Within mBEEF, HfNbSi2C4 (P3m1) is found to have a cell volume per atom of 12.5 Å^3/atom.